Simulation summary

Formula; Space group; Method; RI at 589 nm (along a); Refractive index at 589 nm for light polarized along b; Refractive index nc at 589 nm
POBr3; Pnma; r2SCAN+rVV10 shifted to the HSE06 gap; 1.80; 1.93; 1.91